In5AlPSb5 (Cm), +2% uniaxial strain along [100]
functional: MACE-MPA-0 (machine-learned potential)
strain energy Es: 1.398 meV atom⁻¹
axial stress under uniaxial loading (tensile positive): 0.693 GPa

vacancy-ordered double perovskite Cs2HfI6, (110)-plane biaxial strain: +3%
functional: RPBE
strain energy Es: 2.047 meV atom⁻¹
half-trace of the in-plane stress tensor (compression negative): 0.195 GPa

CaFCl (P4/nmm), -0.75% biaxial strain in the (001) plane
functional: LDA
strain energy Es: 0.594 meV atom⁻¹
half-trace of the in-plane stress tensor (compression negative): -0.783 GPa

orthorhombic Mg2CdAsP (Pmm2), -3.6% strain applied along the [010] axis
functional: PBEsol
strain energy Es: 8.131 meV atom⁻¹
axial stress under uniaxial loading (tensile positive): -3.637 GPa

ordered W0.5Mo0.5S2, nanosheet, ε_biax = +1.5% in plane
functional: Stillinger-Weber (force field)
strain energy Es: 5.556 meV atom⁻¹
mean normal membrane stress (tension positive): 2.022 N/m

MnFeBr4, nanosheet, in-plane uniaxial ε = +4%, ⊥ shortest lattice translation, other dimensions kept constant
functional: LDA
remark: doubtful: it includes the strain energy of another functional's geometry
strain energy Es: 15.79 meV atom⁻¹

TiAl (P-6m2), -1% biaxial strain in the (0001) plane
functional: EAM (force field)
strain energy Es: 2.075 meV atom⁻¹
half-trace of the in-plane stress tensor (compression negative): -2.048 GPa

ordered HfS0.5Se1.5, nanosheet, ε_biax = +6% in plane
functional: CHGNet 0.3.0 (machine-learned potential)
strain energy Es: 33.60 meV atom⁻¹
mean normal membrane stress (tension positive): 2.364 N/m

B2 CoFe, -3% strain along the [110] axis, no transverse cell relaxation
functional: CHGNet 0.3.0 (machine-learned potential)
strain energy Es: 8.635 meV atom⁻¹
axial stress under uniaxial loading (tensile positive): -8.226 GPa

orthorhombic Fe3Co2Ni (Cmmm), (001)-plane biaxial strain: +1%
functional: EAM (force field)
remark: doubtful: it relaxed to a cell whose proportions differ from the given one's by over 8%
strain energy Es: 0.709 meV atom⁻¹
half-trace of the in-plane stress tensor (compression negative): 1.025 GPa

monoclinic TeSe11 (C2), (001)-plane biaxial strain: +2.4%
functional: PBE+D3(BJ)
strain energy Es: 2.334 meV atom⁻¹
half-trace of the in-plane stress tensor (compression negative): 0.643 GPa

hexagonal PdNi3In2 (P-6m2), (0001)-plane biaxial strain: -1%
functional: PET-OMat-S (machine-learned potential)
strain energy Es: 2.661 meV atom⁻¹
half-trace of the in-plane stress tensor (compression negative): -2.621 GPa